Simulation summary

Crystal & Case & Method & Remark & Defect segregation energy with respect to bulk NiAl (negative = bound) [eV] \\
\hline
diffusion of the interstitial C along the coincidence interface of NiAl(110) with O-terminated α-quartz SiO2(0001) & matched at 15:8 surface cells, rotated by 30°, SiO2 strained by 2.9% and 0.8% & r2SCAN & this method missed its lab check; an idealized interface; some host atoms leave their sites in the lowest form & -2.45 \\
vacancy-mediated diffusion of substitutional Ru paired with a vacancy on the Ni sublattice along the Σ3 (111)[1-10] symmetric tilt boundary of CsCl-type NiAl & - & RPBE & not checked against measurements & -0.26 \\